DFT results

[PBE] Mo, (001) film, about 8 Å thick, with W for the outermost Mo: calculated energy band gap = 0.0 eV
[r2SCAN] cubic Te(001) (space group Pm3̄m, no. 221), 9.6 Å film: electronic DOS in a window of about ±0.2 eV centered on the Fermi energy = 0.641 states/eV per atom
[PBE] S1 Se1 W1, 2D slab (remark: doubtful): VBM depth below vacuum = 5.5 eV
[HSE06@PBE] monoclinic S1 Se3 Sn1 Zr1 (space group Cm, no. 8), 2D slab, 2 layers: calculated energy band gap = 1.4 eV
[LDA] tetragonal Co1 Ga3(100) (space group P4₂/mnm, no. 136), 12.5 Å film (remark: doubtful: it includes the strain energy of another functional's geometry): surface energy = 1.9 J/m^2
[PBEsol] rhombohedral ordered ZnSe₀.₂Te₀.₈ (space group R3m, no. 160), Hg_Zn (site 1 of 5), 1 in 20: substitution energy = 0.7 eV
[PBEsol] Zr5Ge3 (space group P63/mcm): lattice parameter a = 8.016 Å, unit-cell parameter c = 5.552 Å [lab value: a = 7.99 Å]
[PBE] NiSb2 (space group Pnnm), (010) surface, 9.5 Å film: calculated energy band gap = 0.0 eV
[LDA] Si2GeO6 (space group C222) (remark: doubtful): mh* (harmonic average over directions) = 2.945 m0
[r2SCAN] monoclinic C3 Ge2 Si7 (space group Cm, no. 8): lattice parameter a = 12.97 Å, lattice constant b = 3.466 Å, unit-cell parameter c = 8.565 Å
[LDA] tetragonal Mo1 O6 Te1 (space group P4/mmm, no. 123): V/N = 13 Å³/atom
[PBE+D3(BJ)] 1T-HfS₂ (space group P3̄m1, no. 164), 2D slab, 4 layers: electron affinity (EA) = 5.2 eV
[PBE0@PBE] Al2PSb (space group R3m), (11-20) surface, 8.3 Å film: calculated direct band gap = 2.522 eV
[PBEsol] Bi2 Sb2 Se1 Te5, neutral V_Bi (next to 1 Se and 5 Te) in a sheet, 20-atom cell (remark: doubtful): electron work function = 5.2 eV
[rev-vdW-DF2] tetragonal C1 N1 Ta2 (space group P4/mmm, no. 123): electronic DOS in a window of about ±0.4 eV centered on the Fermi energy = 0.365 states/eV per atom
[PBEsol] rhombohedral Bi2 V3 (space group R3̄m, no. 166): electronic DOS in a window of about ±0.4 eV centered on the Fermi energy = 0.955 states/eV per atom